DFT results

At the HSE06 hybrid DFT level, a (110)-oriented surface of Al1 Co4 Ga3 (space group #123) (4.0 Å film) (remark: doubtful) shows a work function of 4.3 eV. According to r2SCAN meta-GGA, a (100)-oriented surface of As2 Co1 La1 (space group #129) (11.7 Å film) (remark: doubtful) has a work function of 3.6 eV. At the DFT-LDA level, a (110)-oriented surface of Ag1 Hf1 Mg1 Zr1 (space group #99) (11.1 Å film) shows a work function of 4.0 eV. At the DFT (PBEsol) level, a (100) surface slab of Ag1 Fe2 Pd8 (about 13 Å thick (on the ordered crystal's own axes), with Ni for the outermost Fe) shows a work function of 5.0 eV. According to HSEsol, a (110)-oriented surface of Cu4 Pd4 Pt1 (space group #139) (11.4 Å film) has a work function of 5.0 eV. According to HISS, a (100)-oriented surface of Nb1 Rh2 Zn1 (space group #139) (6.1 Å film) has a work function of 4.4 eV. According to r2SCAN+D3(BJ), a (100)-oriented surface of N3 Zr4 (space group #139) (11.4 Å film) has a work function of 2.7 eV. According to vdW-DF-cx, a (11-20) surface slab of Ag2 Ca2 Ge2 La1 (about 11 Å thick (on the ordered crystal's own axes)) has a work function of 2.9 eV. According to optB88-vdW, a (11-20)-oriented surface of Ca1 Ir1 La2 (space group #166) (8.3 Å film) has a work function of 2.1 eV. At the r2SCAN+D4 level, a (11-20)-oriented surface of NiAs-type aluminum monophosphide (8.9 Å film) shows a work function of 5.6 eV. At the vdW-DF-cx level, a (100)-oriented surface of Rh3 Ta2 (space group #43) (9.4 Å film) shows a work function of 4.9 eV. At the DFT (PBEsol) level, a (100)-oriented surface of La1 Rh2 Si2 (space group #139) (8.2 Å film) shows a work function of 4.1 eV. At the HISS level, a (0001) film of Ti4In3 (about 12 Å thick ({0001} on the underlying hexagonal axes)) shows a work function of 4.3 eV. At the r2SCAN+SOC level, the (10-10) surface of Au5Ag (space group P-62m) (8.6 Å film) shows a work function of 5.0 eV. According to DFT-LDA, a (100)-oriented surface of Pd1 Rb2 Se2 (space group #71) (3.8 Å film) has a work function of 3.4 eV. According to DFT (PBEsol), the (110) surface of Ba3Ag2Zn4 (space group C2/m) (8.6 Å film) has a work function of 2.9 eV. According to r2SCAN meta-GGA, the (100) surface of beta-ZrSi (space group Cmcm) (5.6 Å film) has a work function of 3.9 eV. At the r2SCAN meta-GGA level, a (010)-oriented surface of trisilver tetroxide (Ag3O4) (space group #14) (13.8 Å film) shows a work function of 6.2 eV. According to HSE06 hybrid DFT, the (100) surface of ZrInTe (space group I4/mmm) (6.0 Å film) has a work function of 4.1 eV. At the r2SCAN meta-GGA level, a (001)-oriented surface of Ga6 Hf1 Ti5 (space group #71) (17.9 Å film) shows a work function of 4.0 eV. According to r2SCAN meta-GGA, the (001) surface of Ag2In (space group Cmcm) (9.6 Å film) has a work function of 4.4 eV. According to DFT (PBEsol), a (10-10) surface slab of Ca2 In1 Pd4 Sn1 (about 8 Å thick, with Sr for the outermost Ca) has a work function of 3.3 eV. At the DFT (PBEsol) level, a (110) surface slab of Cl6 Cs2 Fe1 Li1 (about 14 Å thick, with I for the outermost Cl) shows a work function of 5.4 eV. At the DFT-LDA level, a sheet of PoSbBr (space group P3m1) (3 layers) (remark: doubtful) shows a work function of 6.7 eV.